First-principles data

Q: What does HSE06 give for Be2Sb2O5 [C2/c]?
A: The computed minimum direct energy gap is 3.40 eV.

Task: estimate the r2SCAN result for ErNb3C4 [P2/c].
Answer: bulk modulus B0 261 GPa

Q: What does r²SCAN+rVV10, averaged at 300 K give for MnGe3Se4 [R3m]?
A: The mean hole effective mass mh* is 0.10 m0.

Task: estimate the an independent-particle absorption spectrum (r²SCAN+rVV10, shifted to HSE06's gap) result for ordered Ga0.75Al0.25Sb [I-42m].
Answer: theoretical maximum solar cell efficiency for a film 100 nm thick 16.5 %, Δn at 589 nm 0.007, refractive index at 589 nm 4.63 and computed absorption onset relative to the band gap 0.15 eV

Task: estimate the HSE06+D3 result for SbAsO3 [Pc].
Answer: formation energy from the elements -1.2 eV/atom

Task: estimate the r²SCAN+rVV10 result for LaPS [P2_1/m].
Answer: formation energy from the elements -1.9 eV/atom

Task: estimate the r2SCAN result for MgRh2 [Fd-3m].
Answer: computed band gap 0.0 eV

Task: estimate the self-consistent phonons (a learned potential corrected by PBEsol, on DFT's structure as the potential relaxed it when warm) result for RbSn3SbTe5 [Cm] (temperature: 300).
Answer: static ω_min in the superlattice (300 K, SCPH, PBEsol-corrected MLIP) -20 cm-1, static frequency of the softest cell-doubling phonon at 300 K (SCPH, PBEsol-corrected potential) -16 cm-1, static frequency of the lowest zone-center optical phonon at 300 K (SCPH, PBEsol-corrected potential) -20 cm-1, static-limit frequency of the lowest optical phonon at Γ, if it is IR-active, at 300 K from SCPH with a PBEsol-corrected interatomic potential -20 cm-1, degree of anharmonicity σ at 300 K from SCPH, as relaxed with a machine-learning potential corrected to PBEsol 0.44 and volume per atom at 300 K (SCPH, PBEsol-corrected ML potential) 33.88 Å³ per atom